## tetragonal Ce₃O₈Zr (space group P4/mmm)
DFT-PBEsol results
theoretical lowest direct band-gap energy E_dir: 1.975 eV